crystal  space group  theory  remark  mixing energy relative to CdGaAlSSe₃ and CdGaAlSTe₃ in the P1 structure [meV per atom]
CdGaAlSTeSe2  P1  HSEsol  doubtful: it includes the strain energy of another functional's geometry  7.722